Calculations on monoclinic Zn2SnTe2Se2 (space group P2) with PBEsol yield a ΔE_f of -0.36 eV/atom.
With LDA, we obtain for orthorhombic CsIO3 (space group Pmn2_1) (remark: doubtful: it includes the strain energy of another functional's geometry) a ΔE_f of -1.18 eV/atom. Experimentally, CsIO3 (phase not stated) has a formation enthalpy of -526.3 kJ/mol (298 K).
Calculations on monoclinic Pb2Mn2S3Te (space group Pm) with LDA (remark: not the ground state; doubtful: it includes the strain energy of another functional's geometry) yield a ΔE_f of -0.15 eV/atom.
With r2SCAN, we obtain for MgZn5CdO7 (space group Cm) a ΔE_f of -1.72 eV/atom.
With HSE06, we obtain for hexagonal LaRuZn (space group P-6m2) (remark: doubtful: it includes the strain energy of another functional's geometry) a ΔE_f of -0.18 eV/atom.
Calculations on ZrTi2Se3H3I3 (space group Cm) with r2SCAN+rVV10 (remark: doubtful: it includes the strain energy of another functional's geometry) yield a ΔE_f of -1.00 eV/atom.
Calculations on cubic TiCu2Ga (space group F-43m) with RPA@r2SCAN yield a ΔE_f of -0.20 eV/atom.
Calculations on tetragonal Zr3TaSi4Te4 (space group I4mm) with r2SCAN+rVV10 yield a ΔE_f of -0.79 eV/atom.
Calculations on trigonal Ga4NP3 (space group P3m1) with r2SCAN yield a ΔE_f of -0.35 eV/atom.
Calculations on TaInSe2 (space group P-6m2) with LAK yield a ΔE_f of -0.71 eV/atom.
With rSCAN, we obtain for rhombohedral CsSbBr6 (space group R-3) (remark: doubtful: it includes the strain energy of another functional's geometry) a ΔE_f of -1.05 eV/atom.
With r2SCAN, we obtain for monoclinic ZnPt2Si2 (space group C2/m) a ΔE_f of -0.54 eV/atom.
With PBEsol, we obtain for hexagonal KNbTe2 (space group P-6m2) a ΔE_f of -0.65 eV/atom.
With MS1, we obtain for rhombohedral Sn2PbSi (space group R3m) a ΔE_f of 0.23 eV/atom.
With r2SCAN, we obtain for trigonal CaMn2As2 (space group P-3m1) (remark: not the ground state) a ΔE_f of -0.80 eV/atom.
Calculations on RuCuZn (space group P4/nmm) with vdW-DF-cx (remark: doubtful: it includes the strain energy of another functional's geometry) yield a ΔE_f of -0.05 eV/atom.
Calculations on cubic Pd7Ag (space group Fm-3m) with HSE06 yield a ΔE_f of -0.02 eV/atom.
With PBEsol, we obtain for TaNi6In (space group P4/mmm) a ΔE_f of -0.28 eV/atom.
Calculations on cubic IrSn2 (space group Fm-3m) with RPA@r2SCAN yield a ΔE_f of -0.33 eV/atom.
With PBEsol, we obtain for hexagonal LuCuO2 (space group P6_3/mmc) a ΔE_f of -2.40 eV/atom.
With PBEsol, we obtain for tetragonal Pd2Au2Zn (space group I4/mmm) a ΔE_f of -0.31 eV/atom.
Calculations on ZrP2O6F2 (space group P-3m1) with rVV10 yield a ΔE_f of -2.81 eV/atom.
With RPA@r2SCAN, we obtain for hexagonal HfMoB4 (space group P6/mmm) a ΔE_f of -0.63 eV/atom.
Calculations on rhombohedral InGa2BAs4 (space group R3m) with MACE-MPA-0 (machine-learned potential) yield a ΔE_f of -0.03 eV/atom.
Calculations on tetragonal BaMg2Cu2 (space group I4/mmm) with r2SCAN yield a ΔE_f of 0.00 eV/atom.
With SG4, we obtain for orthorhombic Zn4GaSi (space group Pmmm) a ΔE_f of 0.09 eV/atom.
With PET-MAD-S 1.6 (machine-learned potential), we obtain for Ti2Sn3C5 (space group P3m1) a ΔE_f of 0.28 eV/atom.
Calculations on tetragonal La2PtAg (space group P4/mmm) with TM yield a ΔE_f of -0.55 eV/atom.
Calculations on monoclinic Ge2Te5 (space group C2/m) with PBEsol yield a ΔE_f of 0.00 eV/atom.
Calculations on tetragonal CaMgF4 (space group I4_1/a) with PBEsol yield a ΔE_f of -3.70 eV/atom.
With MS-PBEl, we obtain for trigonal Sc2Se (space group P-3m1) a ΔE_f of -1.04 eV/atom.
Calculations on orthorhombic TaAl2 (space group Cmmm) with PBEsol yield a ΔE_f of -0.22 eV/atom.